Simulation summary

1. monoclinic PtPdSi2 in P2_1/m: PET-OMat-S (machine-learned potential) min. optical phonon freq. at Γ (imag. as negative) 44.73 cm-1
2. orthorhombic KLi2AuO2 in Imm2: r2SCAN+D4 (remark: doubtful: it includes the strain energy of another functional's geometry) enthalpy of formation -1.11 eV/atom